At the DD-r2SCAN level, the point defect Ag_Si in zinc blende Si0.5Ge0.5 (F-43m) (an ordered alloy, net spin 2 μB at charge -1 and 1 μB at charge -2) (remark: the spin is unsure; such values missed their lab check) shows an E_em for electron capture at q = -1 (vertical, if radiative) of 0.13 eV, a vertical excitation energy from the defect level to the CBM, initial charge state -2 of 0.33 eV, a vertical emission energy for recombination of a valence band hole with the defect in charge state -2 of 0.77 eV and a vertical absorption energy for exciting a valence band electron to the defect at charge -1 of 0.96 eV.

According to r²SCAN, polar orthorhombic (Pca21) Hf0.5Zr0.5O2 with uncompensated vacancies on 1.56% of the O sites ((111) film at -2% biaxial strain, one quasi-random Hf16Zr16O63 cell, uniform polarization reversal with oxygen crossing the cation planes, through Pbcm) (remark: the same calculation in r2SCAN+rVV10 missed its lab check; real films switch at far lower fields) has an intrinsic switching field from the maximum slope of the energy path, forward of 16.4 MV/cm and a backward-switching intrinsic E_c, from the steepest gradient of the energy–polarization path of 15.9 MV/cm.

At the r2SCAN+rVV10 level, the band of the symmetric C-H stretch of CH3 bonded to N (one mode per cell) at the reacting site before the step O-Hf(NEtMe)(OH)2* + H2O → O-Hf(OH)3* + HNEtMe (earlier: Hf(NEtMe)4 binds at O-H and loses NEtMe as HNEtMe, then H2O replaces the grafted group's NEtMe with OH, releasing HNEtMe (twice)) on hydroxylated (101) face of α-cristobalite SiO2 with 4.9 OH nm⁻² present as single silanols (1.6 nm² cell) shows a mean bond distance of the stretching bonds of 1.099 angstrom and a bond-parallel Cartesian force constant k_∥ between the two bonded atoms of 27.9 eV/Å².

According to HSE06 on r2SCAN geometries, an O atom (neighbours In at 2.11 Å (which has 4 O), In at 2.11 Å (5 O), In at 2.24 Å (5 O); 2.19 Å from the defect) at an O vacancy with one H 3.5 Å away (charge 0; as H on metal; the missing O was bonded to 2 In, 1 Ga and 1 Zn; the metals nearest to the vacant site are Zn at 1.9 Å, In at 1.9 Å, Zn at 2.7 Å, In at 2.7 Å and In at 3.5 Å) in amorphous mixed oxide of indium, gallium and zinc in the atomic proportions 4:1:1 (remark: not checked against measurements; a learned potential made the glass; it may ionize in a larger cell; this form is never the stable one in HSE06) has a ¹⁷O Fermi contact term of -58.8 MHz, a principal value of A(¹⁷O) with the smallest magnitude of -39.2 MHz, a ¹⁷O hyperfine coupling A_yy (intermediate-magnitude principal value) of -39.8 MHz and a largest-magnitude principal value of the ¹⁷O hyperfine tensor of -97.4 MHz.

According to r²SCAN, B on Si's site next to a vacancy of Si in 4H-SiC (P63mc) (in its lowest form at each charge) (remark: the spin is unsure; the pair may not be bound; not checked against measurements) has an algebraically smallest eigenvalue of P_ij, the elastic dipole tensor, in the -2 charge state with E_F at the valence-band edge (positive if the crystal expands) of -9.8 eV, a middle eigenvalue of the elastic dipole tensor, charge state -2, E_F at the valence band maximum (positive for lattice expansion) of -4.7 eV and a highest principal component of the elastic dipole tensor, P_max (charge state -2, Fermi level at the valence band maximum, positive for expansion of the host) of -0.3 eV.

According to GGA-PBEsol, Pca2₁ ZrO2 with 6.25% La on cation sites, compensated by vacancies on 1.56% of O sites (clamped to the polar phase's (001) plane at -1% biaxial strain, in its own lowest orientation, one quasi-random Zr30La2O63 cell) (remark: not checked against measurements) has a shortest pseudocubic lattice parameter of 5.025 angstrom, an intermediate pseudocubic lattice parameter of 5.152 angstrom and a longest edge of the pseudocubic cell of 5.231 angstrom.

At the HSE06 level, an O atom (bonded to 1 H at 0.96 Å and 2 Hf at 2.15 to 2.25 Å; bonded to the added H; 1.0 Å into the amorphous HfO2 from the interface) at an O vacancy with added NH (charge +6; 0.7 Å into the amorphous In3GaZn2O8 from the interface) in a stack of amorphous HfO2 on amorphous In3GaZn2O8 (remark: one small model of the interface; includes a wider rearrangement of the stack; atoms move off their sites; the passivant doesn't stay bonded at the defect; a lower structure may be missing) shows a net charge on O from ground-state IAO population analysis of -0.82 e.

At the PBEsol on HSE06 geometries level, a Ca_Hf-C_O pair in baddeleyite-type hafnia (charge 0, spin 1, on the O site with 3 Hf at a mean 2.08 Å, about C1 symmetry, nucleus: Ca with 6 O at 2.16 to 2.36 Å and 1 C at 2.42 Å, part of the defect, 2.42 Å from the atom with the most spin) shows a ⁴³Ca quadrupolar coupling constant C_Q of -2.76 MHz and a Voronoi atomic spin population ρ of 0.045 electrons.

According to ωB97M-V/SMD//B3LYP-D4, the aqueous-phase hydrolysis of the Si-Ge linkage by water in the Si(OH)3-Ge(GeH3)3 cluster representing SiGe (3 further explicit waters, in pure water, associative path) (remark: this method missed its lab check) has a relative electronic energy of intermediate 3 (bond cleaved, new group bound to the central atom) vs. separated reactants of -22.0 kJ/mol, a relative electronic energy of the H-transfer transition state TS4 (separated reactants as zero) of -7.4 kJ/mol and a ΔE_el(separated reactants → product complex) of -123.8 kJ/mol.

According to optB88-vdW//rev-vdW-DF2, SiH3CH3* → SiH2CH3* + H* on Si-terminated C54-TiSi2(111) with 5.9 I/nm² preadsorbed (1.36 nm² cell) (remark: the same calculation in rev-vdW-DF2 missed its lab check on clean surfaces' barriers; the surface itself rearranges; the layer has a lower arrangement that the search missed; the layer rearranges into a higher form than its reference, and a lower one may exist) has a reverse activation barrier from the separately adsorbed products of 0.83 eV.

At the HSE06 level, the point defect I_Te in Bi3SbTe6 (R-3m) (an ordered alloy, on the 3a site with 6 Bi neighbours at a mean 3.26 Å) (remark: a further charge may be stable; this method missed its lab check) shows a most positive thermodynamically stable charge state of 1 e and a minimum stable charge state of 0.00 e.

At the ωB97M-V//ωB97X-D3(BJ) level, the gas-phase addition reaction between Ta((CH3)3CN)(N(CH3)2)3 and SiH2Cl2 that gives Ta(SiH2ClNC(CH3)3)(N(CH3)2)3Cl (remark: not checked against measurements) shows a relative enthalpy ΔH of the singlet TS in step 2 of 2 at 298 K (separated reactants as zero) of -6.2 kJ/mol.

According to transition-state theory on PBEsol with r2SCAN+rVV10's prefactor, a single Nb atom adsorbed at an A-type, square-microfaceted step of Ir(111) (remark: the same calculation in r2SCAN+rVV10 missed its lab check on barriers) has a hop frequency per pathway for crossing the descending step at 25 °C of 2.7e-07 s⁻¹, a hop frequency per pathway for crossing the descending step at 100 °C of 0.0018 s⁻¹, a hop frequency per pathway for crossing the descending step at 250 °C of 41 s⁻¹ and a hop frequency per pathway for crossing the descending step at 400 °C of 11000 s⁻¹.

At the CCSD(T)//ωB97X-D3(BJ) level, the gas-phase dissociative electron attachment e⁻ + WCp2H2 → WCpH2⁻ + Cp (remark: not checked against measurements; some of this molecule's thresholds have a large triples correction) shows a thermodynamic energy threshold E_thr at 0 K of 4.73 eV.

According to HSE06 + one-dimensional multiphonon theory, the point defect Re_Ti in antiferrodistortive STO (net spin 0 μB at charge +3 and 1 μB at charge +2) (remark: the carrier changes its orbital on the way; depends on the cell's size; may include a distortion of the host itself; from an extrapolated curve; other routes probably dominate; such values missed their lab check badly, and real capture can be far faster) has an electron-capture cross section of the +3 charge state at 300 K, direct multiphonon process of 8.2e-15 cm², an electron-capture cross section of the +3 charge state at 150 K, direct multiphonon process of 1.3e-14 cm², an electron-capture cross section of the +3 charge state at 450 K, direct multiphonon process of 6.6e-15 cm², a direct multiphonon rate coefficient for electron capture at T = 300 K into the defect with initial charge q = +3 of 9.4e-08 cm³/s and an activation energy of the electron capture cross-section near 300 K, charge state +3 of -0.01 eV.

At the HSE06 level, H_i near the a-ZrO2/a-Al2O3 interface (0.3 Å into the amorphous Al2O3 from interface 2, bonded to 1 O at charge +1, bonded to 2 Zr at charge -1, Fermi level at the VBM of amorphous ZrO2, against H2 molecules) (remark: one site in one model; not checked against measurements) shows a defect formation energy in charge state +1 of -2.97 eV and a defect formation energy in charge state -1 of 4.16 eV.